Calculated properties

We ran r2SCAN on monoclinic Ca<sub>2</sub>Pd<sub>3</sub>Si<sub>2</sub> in C2/m and found that its width of the photon-energy range with hyperbolic dispersion is 0.25 eV and its mean ε2 over 800–2500 nm (interband only, no Drude term) is 35.

We ran r2SCAN on cubic PtCu<sub>7</sub> in Fm-3m and found that its N(E<sub>F</sub>) is 0.24 per eV per atom.